{"compound": "clean GaSb(110)", "system": "reaction Ga(C2H5)3(g) → Ga(C2H5)2* + C2H5* (dissociative adsorption; Ga(C2H5)2 goes to the Sb atom and C2H5 to the Ga atom) at two bonded surface atoms (bare Ga and bare Sb), 1.58 nm² cell", "method": "r2SCAN+rVV10", "length of the new Ga-Sb bond in the product [Å]": 2.63, "length of the new C-Ga bond in the product [Å]": 1.99}